TaVO5 (space group P2_1/m), biaxial ε∥ = +2.4%, (001) plane; WC; calculated direct gap Eg,dir: 1.796 eV
BaSrTi2O6 (space group Fm-3m), -0.75% biaxial strain in the (001) plane; DFT (PBEsol); atomic volume: 12 A^3/atom
orthorhombic ZnSiN2 (space group Pna21), +3% uniaxial strain along [010]; PBE+D3(BJ); effective mass of electrons: 0.33 m0
CuAu-ordered Ga2PAs (space group P-4m2); DFT (r2SCAN); a-axis lattice constant: 3.930 angstrom; lattice parameter c: 5.557 angstrom; mass density: 4.747 g/cm^3; mean nearest-neighbor separation: 2.393 angstrom
Zr3O (space group R32), shear strain of +1.5% between the [0001] and [1-100] directions; DFT (PBE); density of states N(E) averaged over approximately EF ± 0.4 eV: 0.654 states/eV per atom; ΔE vs. the undeformed cell: 0.938 meV/atom; tangential stress: 1.104 GPa
Pt2TeSe3 (space group P2/m); PBE+D3(BJ) (remark: doubtful); density of states N(E) averaged over approximately EF ± 0.4 eV: 0.293 states/eV per atom
PbZrN2 (space group P3m1), at 6 GPa; DFT (LDA); atomic volume: 17 A^3/atom
HgSbSe2 (space group R-3m); DFT (r2SCAN) (remark: doubtful: it includes the strain energy of another functional's geometry); E_f: -0.1 eV atom⁻¹
ordered In0.6Ga0.2Al0.2As (space group R3m), at the lattice parameters of In3GaAlP5; DFT (r2SCAN); effective mass of electrons: 0.09 m0
In2Co3Ni3C2 (space group P-4m2); DFT (r2SCAN); magnetization M: 0.4 μB/atom
Cd2MnS3 (space group Imm2), +2.25% [010] uniaxial strain; DFT (PBEsol); largest on-site spin moment: 4.116 Bohr magnetons; ΔE vs. the undeformed cell: 1.707 meV/atom; σ_uniaxial (tensile > 0): 1.096 GPa
CoTi (space group Pm-3m), at the lattice parameters of CoFe; WC; density of states N(E) averaged over approximately EF ± 0.2 eV: 1.187 states/eV per atom; largest on-site spin moment: 0.000 Bohr magnetons